First-principles data

According to r²SCAN+rVV10, monoclinic OsBrCl₃ (space group #14) has a formation energy from the elements of -0.51 eV/atom.

At the r²SCAN level, cubic ScMgAu₂ (space group #225) shows a minimum Mg–Au interatomic distance of 2.88 Å and a minimum Sc–Au interatomic distance of 2.88 Å.